According to r2SCAN+rVV10, a surface Al atom (bonded to 5 O, and to S of the adsorbate; 2.0 Å below the adsorbate-free surface's top heavy atom) beside intact adsorbed EtSH on amorphous Al2O3 bearing 7.2 OH groups per square nanometer (coverage 0.90 per nm²) (remark: one small patch, and a learned potential made the glass; the surface is metastable, as it has a lower form) has a shortest Al–O bond length of 1.83 angstrom, a longest Al–O bond length of 2.04 angstrom and an Al–S(ads) bond length of 2.56 angstrom.